r2SCAN+U+rVV10 run on orthorhombic NiCoScF7 [Pna2_1, orthorhombic] finished: crystal density = 4.46 g/cm3, formation energy ΔEcp relative to the most competing phases = 11 meV atom⁻¹
r²SCAN run on rhombohedral Ba3Zn3Bi4 [R-3m, rhombohedral] finished: crystal density = 7.28 g/cm3, formation energy ΔEcp relative to the most competing phases = 187 meV atom⁻¹, atomisation energy per atom = 2.50 eV atom⁻¹, total density of states (TDOS) at EF = 0.22 per eV per atom
r2SCAN+rVV10 run on monoclinic ErYO2(SeO4) [C2/c, monoclinic] finished: crystal density = 6.41 g/cm3, formation energy ΔEcp relative to the most competing phases = 18 meV atom⁻¹
r2SCAN+rVV10 run on monoclinic Ge3S5 [C2/c, monoclinic] finished: crystal density = 2.82 g/cm3, formation energy ΔEcp relative to the most competing phases = 87 meV atom⁻¹, atomisation energy per atom = 3.73 eV atom⁻¹
r2SCAN+rVV10 run on Si2Sb2Te [P3m1] finished: crystal density = 5.11 g/cm3, formation energy ΔEcp relative to the most competing phases = 250 meV atom⁻¹, atomisation energy per atom = 3.34 eV atom⁻¹, total density of states (TDOS) at EF = 0.26 per eV per atom
r2SCAN+U run on hexagonal InVO3 [P6_3mc, hexagonal] finished: crystal density = 5.97 g/cm3, formation energy ΔEcp relative to the most competing phases = 90 meV atom⁻¹
r²SCAN run on orthorhombic WFe5P3 [Amm2, orthorhombic] finished: crystal density = 8.54 g/cm3, formation energy ΔEcp relative to the most competing phases = 51 meV atom⁻¹, atomisation energy per atom = 4.87 eV atom⁻¹, total density of states (TDOS) at EF = 0.47 per eV per atom
r²SCAN run on Y2MnFeO6 [P21/c] finished: crystal density = 5.69 g/cm3, atomisation energy per atom = 6.23 eV atom⁻¹
r²SCAN run on tetragonal VBe12 [I4/mmm, tetragonal] finished: crystal density = 2.45 g/cm3, formation energy ΔEcp relative to the most competing phases = -13 meV atom⁻¹, atomisation energy per atom = 3.98 eV atom⁻¹, total density of states (TDOS) at EF = 0.14 per eV per atom; vs experiment: density = 2.35 g/cm³
r²SCAN run on tetragonal FeGaGe2 [I4/mmm, tetragonal], spin-restricted finished: crystal density = 7.15 g/cm3, atomisation energy per atom = 3.69 eV atom⁻¹, total density of states (TDOS) at EF = 0.421 per eV per atom
r²SCAN run on monoclinic Sr3PtTe4 [P2_1/m, monoclinic] finished: crystal density = 5.88 g/cm3, formation energy ΔEcp relative to the most competing phases = 52 meV atom⁻¹, atomisation energy per atom = 4.09 eV atom⁻¹, total density of states (TDOS) at EF = 0.11 per eV per atom
r2SCAN+rVV10 run on triclinic FeSi3P5 [P1, triclinic] finished: crystal density = 3.42 g/cm3, formation energy ΔEcp relative to the most competing phases = 72 meV atom⁻¹, atomisation energy per atom = 4.33 eV atom⁻¹, total density of states (TDOS) at EF = 0.08 per eV per atom